Relaxed structures from a DFT study of Ir on Si's site at the perfect screw dislocation in Si (Fd-3m)

They can include metastable forms and reference structures, such as a clean host or a free molecule. Learned potentials proposed many of the starting structures, and made any amorphous part.

The defect in the dipole's cell (IrSi575), relaxed in r2SCAN:
576
Lattice="20.3435 -18.8596 1.9249 19.8426 18.8596 -1.9245 0 0 15.3992" pbc="T T T"
Si 28.895 9.809 -0.954
Si 13.281 8.973 -0.698
Si 26.663 9.058 -0.735
Si 13.277 6.616 -0.63
Si 15.502 9.775 -0.555
Si 24.412 13.007 -0.575
Si 17.764 5.877 -0.465
Si 24.447 5.917 -0.536
Si 19.984 6.682 -0.454
Si 19.974 9.04 -0.496
Si 22.196 9.842 -0.538
Si 15.499 12.134 -0.522
Si 22.188 12.202 -0.485
Si 17.718 12.935 -0.445
Si 17.793 3.522 -0.323
Si 17.694 15.291 -0.311
Si 19.905 16.105 -0.289
Si 13.568 -0.452 0.048
Si 32.237 0.304 0.026
Si 15.733 0.364 -0.031
Si 39.04 0.385 0.016
Si 19.838 18.457 -0.038
Si 5.591 0.443 0.083
Si 24.659 -3.504 0.388
Si 13.503 -2.811 0.36
Si 28.914 0.379 0.406
Si 5.485 2.788 0.36
Si 34.525 3.478 0.408
Si 26.884 -2.704 0.522
Si 11.317 -3.702 0.645
Si 32.315 2.651 0.569
Si 7.716 3.514 0.608
Si 11.307 -6.022 0.721
Si 7.711 5.89 0.7
Si 29.154 -6.644 0.823
Si 30.023 6.655 0.849
Si 30.022 9.017 0.924
Si 9.055 -6.691 1.045
Si 9.925 6.662 1.044
Si 9.926 9.028 0.96
Si 31.355 -5.832 1.149
Si 27.783 5.938 1.144
Si 31.329 -3.431 1.197
Si 27.791 3.597 1.197
Si 12.157 9.786 1.174
Si 25.55 9.843 1.234
Si 12.202 2.679 1.347
Si 14.409 5.846 1.339
Si 25.545 12.209 1.299
Si 6.761 -2.664 1.38
Si 16.632 6.646 1.435
Si 23.33 6.702 1.399
Si 16.625 9.004 1.385
Si 23.321 9.061 1.369
Si 18.846 9.806 1.428
Si 14.376 12.92 1.39
Si 4.542 -3.488 1.502
Si 33.573 -2.783 1.536
Si 25.584 2.774 1.518
Si 14.424 3.487 1.489
Si 21.108 5.902 1.477
Si 18.836 12.163 1.473
Si 21.055 12.967 1.463
Si 10.282 -0.549 1.605
Si 18.919 2.736 1.634
Si 21.132 3.545 1.609
Si 21.025 15.322 1.607
Si 25.532 0.42 1.84
Si 23.359 -0.386 1.911
Si 33.48 -0.436 1.87
Si 2.187 0.416 1.91
Si 12.402 0.355 1.882
Si 18.99 0.385 1.899
Si 35.701 0.366 1.937
Si 16.782 -0.43 1.951
Si 6.671 -0.339 2.03
Si 19.152 -16.122 2.189
Si 21.364 -15.306 2.206
Si 21.286 -3.537 2.204
Si 16.832 -2.784 2.184
Si 23.499 -2.726 2.248
Si 21.348 -12.95 2.336
Si 19.094 -6.697 2.338
Si 21.313 -5.892 2.346
Si 14.619 -3.589 2.29
Si 35.661 2.71 2.281
Si 4.358 3.575 2.286
Si 16.884 -12.217 2.38
Si 23.567 -12.145 2.409
Si 16.88 -9.858 2.428
Si 23.57 -9.787 2.44
Si 19.101 -9.054 2.383
Si 14.632 -5.945 2.422
Si 14.663 -13.021 2.475
Si 25.798 -6.622 2.509
Si 10.152 -2.773 2.513
Si 12.414 -9.096 2.626
Si 25.79 -8.978 2.575
Si 12.416 -6.746 2.632
Si 28.053 -3.485 2.573
Si 31.16 3.495 2.583
Si 28.035 -5.853 2.695
Si 8.811 2.87 2.655
Si 31.154 5.855 2.714
Si 8.706 0.564 2.932
Si 28.808 0.553 2.896
Si 28.896 9.822 2.901
Si 7.935 -5.869 3.036
Si 11.058 5.854 3.037
Si 32.497 -6.714 3.077
Si 28.913 2.863 3.091
Si 26.675 6.688 3.13
Si 13.275 9.005 3.149
Si 26.669 9.052 3.129
Si 7.944 -3.499 3.156
Si 30.265 -2.749 3.199
Si 11.06 3.487 3.18
Si 13.282 6.641 3.22
Si 24.446 5.923 3.319
Si 15.503 9.783 3.293
Si 22.193 9.836 3.308
Si 15.494 12.14 3.326
Si 24.408 12.997 3.263
Si 34.705 -3.584 3.447
Si 24.468 3.568 3.441
Si 17.757 5.87 3.382
Si 19.979 6.676 3.391
Si 19.971 9.034 3.351
Si 22.186 12.195 3.362
Si 17.713 12.941 3.405
Si 3.391 -2.719 3.484
Si 15.564 2.7 3.471
Si 17.781 3.513 3.521
Si 17.689 15.299 3.544
Si 36.918 -2.782 3.555
Si 22.253 2.765 3.553
Si 19.901 16.107 3.567
Si 26.766 -0.342 3.743
Si 3.235 -0.378 3.826
Si 36.875 -0.429 3.806
Si 15.605 0.357 3.827
Si 22.296 0.414 3.819
Si 39.079 0.384 3.849
Si 19.828 18.457 3.844
Si 13.379 -0.458 3.929
Si 20.105 -0.402 3.85
Si 5.401 0.436 3.901
Si 32.506 0.359 3.908
Si 22.491 -16.093 4.105
Si 18.033 -15.342 4.15
Si 17.954 -3.567 4.124
Si 20.166 -2.754 4.099
Si 24.643 -3.487 4.237
Si 13.489 -2.803 4.209
Si 30.391 -0.553 4.186
Si 5.47 2.795 4.212
Si 18.01 -12.985 4.285
Si 24.688 -12.93 4.336
Si 20.23 -12.178 4.272
Si 20.225 -9.82 4.311
Si 15.758 -6.725 4.335
Si 22.443 -6.656 4.297
Si 17.976 -5.923 4.257
Si 34.521 3.489 4.265
Si 13.542 -12.24 4.445
Si 15.76 -9.082 4.369
Si 22.446 -9.015 4.35
Si 24.665 -5.849 4.391
Si 26.863 -2.67 4.356
Si 32.3 2.684 4.416
Si 26.91 -12.147 4.505
Si 13.542 -9.887 4.507
Si 26.913 -9.792 4.516
Si 11.257 -3.528 4.459
Si 7.655 3.686 4.495
Si 11.266 -5.903 4.557
Si 7.669 6.005 4.567
Si 29.15 -6.682 4.684
Si 30.021 6.657 4.699
Si 29.141 -9.04 4.76
Si 9.929 9.026 4.815
Si 30.021 9.018 4.771
Si 9.05 -6.673 4.903
Si 9.921 6.668 4.891
Si 31.402 -6.016 5.005
Si 27.8 5.894 5.03
Si 31.411 -3.696 5.069
Si 27.808 3.529 5.116
Si 12.161 9.771 5.056
Si 25.537 9.861 5.077
Si 25.532 12.217 5.149
Si 6.769 -2.696 5.201
Si 12.212 2.651 5.225
Si 14.407 5.838 5.186
Si 23.321 6.706 5.248
Si 16.624 9.002 5.234
Si 23.316 9.063 5.219
Si 4.548 -3.505 5.34
Si 14.432 3.474 5.342
Si 21.101 5.906 5.325
Si 16.631 6.642 5.286
Si 18.848 9.806 5.277
Si 18.839 12.165 5.321
Si 14.381 12.912 5.251
Si 21.06 12.971 5.312
Si 33.595 -2.812 5.383
Si 25.582 2.785 5.375
Si 8.685 0.533 5.455
Si 18.91 2.738 5.478
Si 21.123 3.55 5.454
Si 21.034 15.329 5.455
Si 33.66 -0.456 5.738
Si 6.565 -0.372 5.736
Si 18.97 0.385 5.724
Si 25.665 0.438 5.664
Si 16.779 -0.432 5.754
Si 23.448 -0.373 5.757
Si 2.191 0.413 5.813
Si 35.824 0.359 5.791
Si 12.299 0.325 5.876
Si 19.166 -16.124 6.036
Si 16.826 -2.784 6.025
Si 21.377 -15.314 6.054
Si 14.615 -3.592 6.135
Si 21.29 -3.529 6.058
Si 23.505 -2.717 6.107
Si 35.674 2.701 6.122
Si 4.356 3.573 6.143
Si 21.355 -12.957 6.185
Si 16.885 -12.211 6.233
Si 19.102 -9.05 6.236
Si 19.095 -6.692 6.192
Si 21.315 -5.886 6.199
Si 14.665 -13.014 6.335
Si 23.573 -12.154 6.259
Si 16.881 -9.853 6.281
Si 23.567 -9.798 6.289
Si 14.633 -5.948 6.263
Si 25.793 -9.015 6.419
Si 12.409 -6.731 6.435
Si 25.788 -6.653 6.353
Si 28.008 -3.506 6.395
Si 8.819 2.756 6.363
Si 31.126 3.48 6.448
Si 12.41 -9.088 6.45
Si 28.013 -5.871 6.539
Si 10.162 -2.883 6.506
Si 31.137 5.849 6.564
Si 30.364 -0.591 6.676
Si 28.892 9.816 6.749
Si 10.264 -0.576 6.781
Si 7.918 -5.865 6.894
Si 30.258 -2.9 6.916
Si 11.041 5.848 6.883
Si 32.506 -6.739 6.988
Si 7.914 -3.499 7.035
Si 11.028 3.48 7.004
Si 26.654 6.731 6.956
Si 13.282 8.97 7.005
Si 26.657 9.076 6.965
Si 28.907 2.763 7.05
Si 13.278 6.613 7.071
Si 15.502 9.774 7.145
Si 24.414 13.003 7.123
Si 17.765 5.878 7.235
Si 24.44 5.928 7.165
Si 19.985 6.681 7.246
Si 19.974 9.039 7.203
Si 22.197 9.841 7.161
Si 15.499 12.133 7.182
Si 22.188 12.201 7.215
Si 34.705 -3.593 7.309
Si 3.41 -2.722 7.328
Si 15.582 2.709 7.329
Si 24.453 3.574 7.293
Si 17.717 12.935 7.257
Si 36.914 -2.785 7.416
Si 22.24 2.768 7.397
Si 17.794 3.522 7.377
Si 17.693 15.292 7.395
Si 19.904 16.105 7.414
Si 32.388 0.308 7.608
Si 22.279 0.414 7.632
Si 13.57 -0.45 7.748
Si 3.362 -0.378 7.69
Si 20.076 -0.401 7.682
Si 26.647 -0.379 7.692
Si 36.864 -0.436 7.707
Si 15.736 0.366 7.67
Si 39.053 0.383 7.723
Si 19.83 18.456 7.678
Si 5.588 0.44 7.786
Si 20.155 -2.753 7.947
Si 28.76 0.543 7.936
Si 22.488 -16.092 7.968
Si 18.04 -15.34 7.994
Si 17.944 -3.563 7.971
Si 18.015 -12.985 8.132
Si 20.232 -12.18 8.118
Si 22.439 -6.663 8.146
Si 17.968 -5.92 8.108
Si 24.643 -3.505 8.086
Si 13.504 -2.81 8.06
Si 5.483 2.786 8.062
Si 34.521 3.465 8.101
Si 24.689 -12.93 8.197
Si 20.225 -9.823 8.159
Si 15.754 -9.082 8.221
Si 22.445 -9.02 8.199
Si 15.748 -6.723 8.187
Si 24.66 -5.864 8.237
Si 26.862 -2.702 8.227
Si 32.303 2.64 8.229
Si 13.527 -12.231 8.296
Si 11.318 -3.7 8.345
Si 7.715 3.511 8.309
Si 26.904 -12.13 8.404
Si 13.526 -9.866 8.355
Si 26.908 -9.78 8.393
Si 11.307 -6.02 8.421
Si 7.709 5.886 8.403
Si 29.144 -6.676 8.531
Si 29.143 -9.037 8.612
Si 30.019 6.666 8.553
Si 30.024 9.026 8.625
Si 9.055 -6.685 8.747
Si 9.924 6.656 8.748
Si 9.925 9.02 8.667
Si 31.366 -5.924 8.864
Si 31.355 -3.564 8.942
Si 27.757 3.682 8.93
Si 27.766 6 8.863
Si 12.159 9.768 8.888
Si 25.549 9.846 8.941
Si 12.203 2.68 9.048
Si 14.409 5.847 9.042
Si 25.545 12.212 9.003
Si 6.761 -2.666 9.08
Si 16.633 6.646 9.136
Si 23.329 6.705 9.104
Si 16.625 9.004 9.086
Si 23.32 9.063 9.071
Si 18.847 9.806 9.129
Si 14.374 12.918 9.095
Si 4.543 -3.491 9.202
Si 33.574 -2.808 9.232
Si 25.571 2.792 9.219
Si 14.425 3.488 9.19
Si 21.108 5.903 9.179
Si 18.836 12.163 9.175
Si 21.055 12.966 9.164
Si 10.283 -0.548 9.304
Si 18.92 2.737 9.336
Si 21.133 3.546 9.315
Si 21.024 15.322 9.309
Si 25.495 0.435 9.532
Si 33.451 -0.468 9.564
Si 23.333 -0.38 9.609
Si 35.677 0.348 9.634
Si 2.181 0.414 9.619
Si 12.403 0.356 9.583
Si 18.992 0.386 9.607
Si 16.783 -0.428 9.655
Si 6.672 -0.34 9.731
Si 19.156 -16.124 9.891
Si 21.366 -15.308 9.908
Si 21.281 -3.537 9.904
Si 16.834 -2.783 9.886
Si 23.491 -2.722 9.948
Si 21.347 -12.952 10.038
Si 19.092 -6.699 10.039
Si 21.31 -5.892 10.048
Si 14.621 -3.587 9.991
Si 35.651 2.695 9.978
Si 4.357 3.575 9.989
Si 16.881 -12.222 10.08
Si 23.565 -12.149 10.11
Si 16.877 -9.862 10.129
Si 23.565 -9.792 10.14
Si 19.099 -9.057 10.084
Si 14.633 -5.943 10.123
Si 14.658 -13.029 10.173
Si 25.788 -6.634 10.207
Si 10.153 -2.772 10.213
Si 12.416 -9.091 10.328
Si 25.783 -8.986 10.275
Si 12.418 -6.742 10.333
Si 28.033 -3.511 10.262
Si 31.159 3.472 10.269
Si 28.021 -5.87 10.393
Si 28.802 0.547 10.412
Si 8.811 2.869 10.356
Si 31.156 5.838 10.403
Si 8.707 0.563 10.632
Si 28.897 9.824 10.605
Si 7.935 -5.867 10.738
Si 11.058 5.853 10.74
Si 32.502 -6.74 10.807
Si 30.246 -2.798 10.846
Si 28.911 2.845 10.759
Si 26.667 9.063 10.844
Si 7.945 -3.498 10.857
Si 11.059 3.486 10.881
Si 13.283 6.639 10.927
Si 26.674 6.703 10.857
Si 13.275 9.002 10.862
Si 24.448 5.926 11.025
Si 15.502 9.783 10.996
Si 22.193 9.836 11.011
Si 15.493 12.141 11.03
Si 24.409 12.996 10.966
Si 17.758 5.87 11.084
Si 19.979 6.676 11.094
Si 19.971 9.033 11.052
Si 22.186 12.194 11.063
Si 17.713 12.942 11.107
Si 34.697 -3.585 11.158
Si 3.392 -2.721 11.184
Si 15.565 2.7 11.172
Si 17.782 3.512 11.223
Si 24.471 3.57 11.153
Si 17.685 15.3 11.246
Si 36.909 -2.783 11.259
Si 22.257 2.766 11.26
Si 19.897 16.108 11.267
Si 26.784 -0.331 11.385
Si 3.237 -0.379 11.528
Si 36.824 -0.432 11.53
Si 15.606 0.357 11.53
Si 22.308 0.415 11.535
Si 19.821 18.459 11.542
Si 13.38 -0.457 11.631
Si 20.114 -0.4 11.56
Si 32.402 0.308 11.604
Si 5.402 0.437 11.602
Si 39.044 0.38 11.56
Si 22.49 -16.095 11.809
Si 18.024 -15.35 11.847
Si 17.956 -3.567 11.825
Si 20.169 -2.753 11.803
Si 30.264 -0.619 11.768
Si 24.65 -3.478 11.928
Si 13.49 -2.803 11.909
Si 5.471 2.796 11.913
Si 18.006 -12.991 11.984
Si 24.687 -12.93 12.037
Si 20.227 -12.181 11.972
Si 20.224 -9.821 12.011
Si 15.758 -6.726 12.035
Si 22.446 -6.653 11.997
Si 17.976 -5.923 11.958
Si 26.867 -2.651 12.042
Si 34.508 3.471 11.959
Si 13.54 -12.246 12.142
Si 15.759 -9.085 12.069
Si 22.446 -9.014 12.051
Si 24.669 -5.841 12.09
Si 32.291 2.651 12.106
Si 26.909 -12.146 12.207
Si 13.541 -9.891 12.206
Si 26.912 -9.791 12.216
Si 11.257 -3.526 12.16
Si 7.656 3.688 12.195
Si 11.267 -5.901 12.257
Si 7.67 6.007 12.268
Si 29.145 -6.678 12.386
Si 30.03 6.642 12.396
Si 29.139 -9.036 12.462
Si 9.929 9.032 12.516
Si 30.023 9.006 12.468
Si 9.051 -6.671 12.604
Si 9.922 6.673 12.592
Si 31.388 -5.998 12.714
Si 27.819 5.856 12.73
Si 31.376 -3.675 12.771
Si 27.844 3.474 12.821
Si 12.156 9.789 12.762
Si 25.536 9.864 12.788
Si 6.77 -2.696 12.901
Si 12.213 2.65 12.925
Si 14.408 5.835 12.889
Si 16.625 9.002 12.934
Si 23.316 9.062 12.922
Si 25.532 12.22 12.855
Si 4.549 -3.505 13.041
Si 14.432 3.472 13.044
Si 21.101 5.905 13.027
Si 16.631 6.642 12.986
Si 23.321 6.704 12.953
Si 18.848 9.806 12.977
Si 18.84 12.165 13.02
Si 14.377 12.92 12.952
Si 21.061 12.971 13.011
Si 33.57 -2.814 13.083
Si 25.603 2.775 13.077
Si 8.687 0.533 13.154
Si 18.912 2.737 13.181
Si 21.125 3.549 13.159
Si 21.035 15.329 13.153
Si 6.568 -0.372 13.435
Si 18.974 0.384 13.43
Si 25.739 0.433 13.361
Si 33.517 -0.476 13.49
Si 16.782 -0.433 13.456
Si 23.5 -0.371 13.462
Si 35.722 0.341 13.512
Si 2.187 0.415 13.511
Si 12.298 0.325 13.576
Si 19.156 -16.127 13.738
Si 16.826 -2.784 13.726
Si 21.37 -15.315 13.754
Si 14.615 -3.593 13.835
Si 21.3 -3.526 13.759
Si 23.52 -2.715 13.807
Si 35.653 2.69 13.825
Si 4.356 3.578 13.842
Si 21.355 -12.955 13.886
Si 16.879 -12.218 13.932
Si 19.1 -9.051 13.936
Si 19.097 -6.692 13.892
Si 21.318 -5.884 13.899
Si 14.659 -13.027 14.032
Si 23.575 -12.147 13.959
Si 16.879 -9.858 13.981
Si 23.576 -9.787 13.989
Si 14.632 -5.949 13.963
Si 12.41 -9.092 14.149
Si 25.804 -8.992 14.117
Si 12.409 -6.734 14.135
Si 25.811 -6.622 14.052
Si 28.062 -3.423 14.072
Si 8.82 2.756 14.062
Si 28.039 -5.811 14.237
Si 10.162 -2.883 14.206
Ir 30.361 -0.321 14.218
Si 31.164 3.469 14.151
Si 31.148 5.838 14.263
Si 30.284 -2.593 14.537
Si 10.264 -0.577 14.482
Si 7.918 -5.865 14.596
Si 11.041 5.849 14.581
Si 32.495 -6.713 14.693
Si 7.914 -3.499 14.735
Si 28.989 2.631 14.711
Si 11.028 3.481 14.703
Si 26.667 6.705 14.651
Si 34.694 -3.586 15.008
Si 3.41 -2.72 15.026
Si 15.581 2.707 15.029
Si 24.465 3.561 14.992
Si 36.905 -2.783 15.116
Si 22.249 2.764 15.098
Si 22.305 0.41 15.33
Si 3.365 -0.376 15.384
Si 20.093 -0.401 15.381
Si 26.732 -0.38 15.418
Si 36.846 -0.432 15.395
Si 20.161 -2.752 15.646
Si 22.487 -16.09 15.667
Si 18.024 -15.349 15.694
Si 17.948 -3.562 15.671
Si 18.009 -12.991 15.831
Si 20.228 -12.182 15.817
Si 22.444 -6.661 15.845
Si 17.969 -5.919 15.806
Si 24.692 -12.924 15.895
Si 20.225 -9.825 15.858
Si 15.755 -9.081 15.919
Si 22.447 -9.018 15.898
Si 15.749 -6.723 15.885
Si 24.668 -5.86 15.937
Si 13.531 -12.231 15.994
Si 26.907 -12.119 16.102
Si 13.528 -9.868 16.053
Si 26.915 -9.766 16.091
Si 29.149 -9.012 16.309
